Calculated properties

Y2Ni2Ga (Immm) was studied in phonons alone in r2SCAN, at 300 K, where its electron MFP at room temperature from r²SCAN equals 4.9 nm.
Within phonons alone in r2SCAN, at 300 K, LiNiH3 (Pm-3m) is found to have an electron MFP at room temperature from r²SCAN of 32.4 nm.
LiPt3Sn2 (P6/mmm) was studied in phonons alone in r2SCAN, at 300 K, where its electron MFP at room temperature from r²SCAN equals 17.8 nm.
KAlSn (P4/nmm) was studied in phonons alone in r2SCAN, at 300 K, where its electron MFP at room temperature from r²SCAN equals 8.5 nm.
BaZn2Sn2 (P4/nmm) was studied in phonons alone in r2SCAN, at 300 K, where its electron MFP at room temperature from r²SCAN equals 11.4 nm.
Within phonons alone in r2SCAN, at 300 K, ZrNi2Pt (Cmcm) is found to have an electron MFP at room temperature from r²SCAN of 37.3 nm.
Within phonons alone in r2SCAN, at 300 K, LiMgPtIn (F-43m) is found to have an electron MFP at room temperature from r²SCAN of 16.8 nm.
Within phonons alone in r2SCAN, at 300 K, LaMgSiB3 (P4/mmm) is found to have an electron MFP at room temperature from r²SCAN of 21.5 nm.